Calculated properties

| Compound | Case | Method | Remark | net Ru loading per cycle at T = 200 °C [atoms/nm²] | net Si loading per cycle at T = 200 °C [atoms/nm²] | net Ru loading per cycle at T = 300 °C [atoms/nm²] | net Si loading per cycle at T = 300 °C [atoms/nm²] |
|---|---|---|---|---|---|---|---|
| thermal ALD of RuSi on Ru/Si-terminated CsCl-type RuSi(110) from Ru(acac)3, then SiHCl3, then H2 | doses: 10 Pa for 2 s then 100 Pa for 10 s then 100 Pa for 10 s, with 5 s purges, acac: acetylacetonate | a mean-field microkinetic model on r2SCAN+rVV10//rev-vdW-DF2 (worse than guessing on published processes) | this model missed its lab check; the model has no sink for the precursor's carbon, so any that stays limits growth; some by-products' volatility is assumed; saturation is unsure, as dense layers rebuild the surface; no growth of RuSi, with solid SiO2 favoured; that may be false, as this functional puts deposition too far uphill | 0.00 | 0.00 | 0.13 | 0.20 |